HSE06 on r2SCAN geometries run on amorphous InGaZnO4 (a-InGaZnO4), Zn atom (bonded to 4 O at 1.95 to 2.01 Å), defect-free, melt-quenched sample 7 (remark: such values missed their lab check; a learned potential made the glass) finished: ⁶⁷Zn quadrupolar coupling constant C_Q = 20.8 MHz